HSE06 on r²SCAN+rVV10 geometries predicts that polar orthorhombic (Pca21) Hf0.5Zr0.5O2 with Ga on 12.5% of the cation sites and compensating vacancies on 3.12% of the O sites ((001) film at +2% biaxial strain, one quasi-random Hf14Zr14Ga4O62 cell, uniform polarization reversal with oxygen crossing the cation planes, through Pbcm) (remark: the polar phase is strongly distorted; includes an atom's hop to another site) has a theoretical VBM–CBM gap (at the transition state) of 4.82 eV. HSE06 on r²SCAN+rVV10 geometries predicts that Pca2₁ ZrO₂ with an uncompensated oxygen-vacancy concentration of 1.56% of the O sublattice ((111) film strained -2% biaxially, Zr₃₂O₆₃ model cell, uniform switching in which each polar layer turns spacer and each spacer turns polar) has a theoretical VBM–CBM gap (at the transition state) of 2.03 eV. DD-PBE0 on r²SCAN+rVV10 geometries gives a rutile TiO₂ supercell (16 formula units) with 3 Sb and 1 Li substituting for Ti atoms (most stable of the configurations tested, unstressed, C2 space group) (remark: not checked against measurements; the rutile cell can't hold a distortion that may lower it) a theoretical VBM–CBM gap of 3.34 eV. HSE06 on r²SCAN+rVV10 geometries predicts that (Ga, V):ZrO₂, antipolar orthorhombic Pbca, Ga/(all cations) = 6.25%, V/(all cations) = 6.25% (cell and ions relaxed to zero stress, single Zr₂₈Ga₂V₂O₆₄ SQS cell) (remark: not checked against measurements) has a theoretical VBM–CBM gap (counting any defect levels) of 3.20 eV. HSE06 on r²SCAN+rVV10 geometries gives zinc blende ZnO doped with Hf on 2.08% of cation sites, charge-compensated by cation vacancies on 2.08% of cation sites (cell and ions relaxed to zero stress, single Zn₄₆HfO₄₈ SQS cell) (remark: this method missed its lab check) a theoretical VBM–CBM gap (counting any defect levels) of 2.33 eV. HSE06 on r²SCAN+rVV10 geometries predicts that an In₂SeTe bilayer of GaSe-type layers in AbbA BccB stacking, the lower layer Te-In-In-Se and the upper Se-In-In-Te from the bottom (sites labeled bottom to top, uppercase for anions and lowercase for cations) (remark: not checked against measurements) has a theoretical VBM–CBM gap of 1.55 eV. optB86b-vdW predicts that a 6-layer stack of WSe2 in AbA CaC AbA BcB AbA BcB stacking (sites lettered from the bottom, anions in capitals) (remark: not checked against measurements) has a theoretical VBM–CBM gap of 1.05 eV. DFT (LDA) predicts that monoclinic (P21/c) HfO2 with Eu on 18.8% of the cation sites and compensating vacancies on 4.69% of the O sites (stress-free, one quasi-random Hf26Eu6O61 cell) (remark: not checked against measurements; 4f levels left out) has a theoretical VBM–CBM gap (counting any defect levels) of 3.81 eV. HSE06 on r²SCAN+rVV10 geometries gives N-doped antipolar Pbca ZrO₂ (3.12% of anion sites) with charge-compensating vacancies on 1.56% of the O sites (Zr₃₂O₆₁N₂ cell, energetically most favorable orientation of this phase when held to the polar phase's (111) plane at -2% equibiaxial strain) (remark: not checked against measurements) a theoretical VBM–CBM gap (counting any defect levels) of 4.48 eV. DFT-r2SCAN predicts that antipolar orthorhombic (Pbca) HfO₂ doped with 12.5 cat.% Ce (ε_xx = ε_yy = -2% referred to the polar phase's (001) plane, this phase's own lowest-energy orientation, one SQS realization, Hf₂₈Ce₄O₆₄) (remark: not checked against measurements) has a theoretical VBM–CBM gap (counting any defect levels) of 2.38 eV. HSE06 on r²SCAN+rVV10 geometries predicts that AbBcBbA BcCaCcB-stacked bilayer WSi₂N₄ with parallel layer orientation (8 GPa pressure applied perpendicular to the layers, first letter is the lowest site, anion sites in capitals) (remark: not checked against measurements) has a theoretical VBM–CBM gap of 2.25 eV. DFT (LDA) gives a bilayer of SnSSe (S-Sn-Se from the bottom) in AbC AbC stacking (sites labeled bottom to top, uppercase for anions and lowercase for cations) (remark: not checked against measurements) a theoretical VBM–CBM gap of 0.72 eV. HSE06 on r²SCAN+rVV10 geometries predicts that a bilayer of WSSe (S-W-Se from the bottom) on WSSe (Se-W-S from the bottom) in AbA BcB stacking (under a vertical pressure of 2 GPa, sites lettered from the bottom, anions in capitals) (remark: not checked against measurements) has a theoretical VBM–CBM gap of 1.44 eV. HSE06 on r²SCAN+rVV10 geometries predicts that the polar Pca2₁ phase of Hf₀.₅Zr₀.₅O₂ with 6.25 cat.% Sn ((111)-oriented film at 0% epitaxial strain, biaxial, one Hf₁₅Zr₁₅Sn₂O₆₄ special quasirandom structure, uniform switching in which polar layers become spacers and vice versa) (remark: another path to the same state is lower) has a theoretical VBM–CBM gap (at the transition state) of 5.80 eV. HSE06 on r²SCAN+rVV10 geometries predicts that a bilayer of GaSe-type Ga2SSe (Se-Ga-Ga-S from the bottom) on SnS2 in AbC AbbA stacking (stacking notation starts at the bottom, capitals mark anions, common in-plane lattice imposed on the layers) (remark: not checked against measurements) has a theoretical VBM–CBM gap of 1.44 eV. rev-vdW-DF2 with spin-orbit coupling predicts that a bilayer of α-In2Se3-type In2Te3 (fourfold side up) on α-In2Se3-type In2Te3 (fourfold side down) in AbBcA BcAaB stacking (sites lettered from the bottom, anions in capitals) (remark: not checked against measurements; a layer's own planes slip at some shifts, so it may keep its form only by symmetry) has a theoretical VBM–CBM gap of 0.25 eV.